Simulation summary

With DFT-HSE06, we obtain for Co4In4Sn2BiSb in Pm (remark: doubtful: it includes the strain energy of another functional's geometry) a formation energy from the elements of 0.21 eV/atom. Calculations on GaSnF₅ in C2/c with DFT-PBEsol yield a formation energy from the elements of -2.45 eV/atom. With DFT-PBEsol, we obtain for Pt4ZnAl3 in I4/mmm a formation energy from the elements of -0.86 eV/atom. Calculations on Pd3Te4 in Fd-3m with DFT-HSE06 yield a formation energy from the elements of -0.42 eV/atom. Calculations on Zr₃S₂TeSe₃ in P1 with SOGGA11 (remark: doubtful: it includes the strain energy of another functional's geometry) yield a formation energy from the elements of -1.38 eV/atom. Calculations on Li₂GeSO₂ in Cc with SevenNet-l3i5+D3(BJ) (machine-learned potential) (remark: doubtful: it includes the strain energy of another functional's geometry) yield a formation energy from the elements of -1.57 eV/atom. Calculations on La₈As₅P in I-4 with MACE-MPA-0 (machine-learned potential) yield a formation energy from the elements of -1.35 eV/atom. With PET-OMAD-S (machine-learned potential), we obtain for NbPdAu7 in Imm2 a formation energy from the elements of -0.05 eV/atom. Calculations on TiNbSe4 in C2/m with PET-OMAD-S (machine-learned potential) yield a formation energy from the elements of -0.78 eV/atom. With DFT-PBEsol, we obtain for RuZr₅ in P4/mmm a formation energy from the elements of -0.20 eV/atom. Calculations on Rb4Cd2PbSn in Amm2 with MACE-MPA-0 (machine-learned potential) yield a formation energy from the elements of -0.16 eV/atom. With DFT-r2SCAN, we obtain for AlInAu₃ in P2₁/m a formation energy from the elements of -0.27 eV/atom. Calculations on CoMo₅Ta₆ in Immm with MACE-MPA-0 (machine-learned potential) yield a formation energy from the elements of -0.19 eV/atom. With r2SCAN+rVV10, we obtain for indium niobate in C2/m (remark: doubtful: it includes the strain energy of another functional's geometry) a formation energy from the elements of -2.50 eV/atom. Calculations on PtNi2CuAl4 in P4mm with r2SCAN+rVV10 yield a formation energy from the elements of -0.64 eV/atom. With PET-OMat-S (machine-learned potential), we obtain for Ni₂CoMo₃Si₃ in Imm2 a formation energy from the elements of 0.03 eV/atom.